First-principles data

compound & symmetry & system & method & remark & result \\
\hline
Ru2Al3 & I4/mmm & Os2Al3-type structure, in tension along [001], other stresses relaxed & r²SCAN & - & smallest Christoffel matrix eigenvalue ρv² over all directions at 15% tensile strain 23.6 GPa \\
GaAs & F-43m, cubic & under uniaxial strain perpendicular to (111), in-plane lattice parameters fixed & r²SCAN & - & smallest Christoffel matrix eigenvalue ρv² over all directions at 9% tensile strain 26.4 GPa; smallest Christoffel matrix eigenvalue ρv² over all directions at 12% tensile strain 23.6 GPa \\
Al & Fm-3m, cubic & sheared along [1-10] on (110), cell otherwise free to relax & r²SCAN & - & stiffness of the softest long-wavelength acoustic mode at a shear strain of 14% 20.0 GPa; stiffness of the softest long-wavelength acoustic mode at a shear strain of 17.5% 12.7 GPa \\
CoSi$_{2}$ & Fm-3m, cubic & C1 (fluorite) structure, hydrostatic pressure held at 8 GPa, pulled along [111] with the remaining stresses relaxed to that hydrostatic state, stress and strain zeroed after pressurization & r²SCAN & the structure may change to another form before the highest stress; past the first instability in r2SCAN & smallest Christoffel matrix eigenvalue ρv² over all directions at 25% tensile strain 27.7 GPa; smallest Christoffel matrix eigenvalue ρv² over all directions at 30% tensile strain 25.1 GPa \\
AlCo & Pm-3m, cubic & tensile axis ∥ [111], all other σ$_{ij}$ = 0 & r²SCAN & run without spin, though a magnetic state lies lower at the highest stress & smallest Christoffel matrix eigenvalue ρv² over all directions at 20% tensile strain 20.2 GPa \\
MgO & Fm-3m, cubic & sheared along [-1-12] on (111), cell otherwise free to relax & r²SCAN & - & stiffness of the softest long-wavelength acoustic mode at a shear strain of 14% 57.6 GPa \\
NbLiO$_{3}$ & R3c, rhombohedral & LiNbO$_{3}$ structure, under uniaxial tensile stress along [10-11] & r²SCAN & - & smallest Christoffel matrix eigenvalue ρv² over all directions at 8.1% tensile strain 11.5 GPa; smallest Christoffel matrix eigenvalue ρv² over all directions at 8.8% tensile strain 7.0 GPa \\
Cu & Fm-3m, cubic & stretched along [111] with all other stress components relaxed to a constant 4 GPa hydrostatic pressure, stress and strain in excess of their hydrostatic values & r²SCAN & past the first instability in r2SCAN & smallest Christoffel matrix eigenvalue ρv² over all directions at 12.5% tensile strain -3.2 GPa; smallest Christoffel matrix eigenvalue ρv² over all directions at 15% tensile strain -8.7 GPa; smallest Christoffel matrix eigenvalue ρv² over all directions at 18.8% tensile strain -15.6 GPa \\
TiN & Fm-3m & in biaxial tension in (100), equal strains in the plane, free along its normal & r²SCAN & past the first instability in r2SCAN & minimum acoustic tensor eigenvalue ρv² under 6% biaxial strain 108.6 GPa; minimum acoustic tensor eigenvalue ρv² under 8% biaxial strain 79.0 GPa; minimum acoustic tensor eigenvalue ρv² under 12% biaxial strain 25.8 GPa \\
WSi2 & I4/mmm & C11b structure, in shear on (010) along [100], other stresses relaxed & r²SCAN & past the first instability in r2SCAN & stiffness of the softest long-wavelength acoustic mode at a shear strain of 17.5% 77.7 GPa; stiffness of the softest long-wavelength acoustic mode at a shear strain of 21% -797.1 GPa; stiffness of the softest long-wavelength acoustic mode at a shear strain of 24.5% -11.8 GPa \\
Al$_{2}$O$_{3}$ & R-3c, rhombohedral & corundum phase, under uniaxial tensile stress in the [10-11] direction & r²SCAN & - & smallest Christoffel matrix eigenvalue ρv² over all directions at 12.5% tensile strain 22.5 GPa \\
NiSi & Pnma, orthorhombic & structure type MnP, b < a < c, shear plane (010), shear direction [100], all other σ$_{ij}$ = 0 & r²SCAN & - & stiffness of the softest long-wavelength acoustic mode at a shear strain of 14% 27.3 GPa \\